compound; space group; functional; result
Pd4 S5 Se3; P3m1; BEEF-vdW; "density of states within about 0.4 eV of the Fermi level 0.377 states/eV per atom; shear modulus (Hill average) 22.31 GPa; Young's modulus (Hill average) 56.62 GPa; highest zone-centre vibration of the computed cell 291.4 cm⁻¹; Poisson's ratio (Hill average) 0.269"
TaNb3; P2/m; MS-PBEl; "density of states within about 0.2 eV of the Fermi level 1.476 states/eV per atom; mean Fermi velocity 4.121 10⁵ m/s"